We ran ωB97X-D3(BJ) on gaseous LaCl3(NCMe)⁺ (doublet, cation of: (acetonitrile)trichlorolanthanum) and found that its highest Hirshfeld spin population on one Cl atom is 0.50 and its Hirshfeld spin population on the acetonitrile ligand is 0.00.
When gaseous SnCl3(NCO)⁻ (doublet, anion of: trichloro(isocyanato)tin) is calculated with ωB97X-D3(BJ), the highest Hirshfeld spin population on one Cl atom is 0.22 and the Hirshfeld spin population on the isocyanato ligand is 0.04.
We ran ωB97X-D3(BJ) on gaseous TaCl4I⁻ (doublet, anion of: tetrachloroiodotantalum) and found that its highest Hirshfeld spin population on one Cl atom is 0.06 and its Hirshfeld spin population on the I atom is 0.06.
When gaseous GeCl3(acac)⁻ (doublet, anion of: (acetylacetonato)trichlorogermane) is calculated with ωB97X-D3(BJ), the highest Hirshfeld spin population on one Cl atom is 0.01 and the Hirshfeld spin population on the acetylacetonato ligand is 0.97.
We ran ωB97X-D3(BJ) on gaseous GaCl3(NH3)⁺ (doublet, cation of: amminetrichlorogallium) and found that its highest Hirshfeld spin population on one Cl atom is 0.50 and its Hirshfeld spin population on the ammine ligand is 0.00.
We ran ωB97X-D3(BJ) on gaseous GeCl3(OSiMe3)⁻ (doublet, anion of: trichloro(trimethylsiloxy)germane) and found that its highest Hirshfeld spin population on one Cl atom is 0.22 and its Hirshfeld spin population on the trimethylsiloxo ligand is 0.04.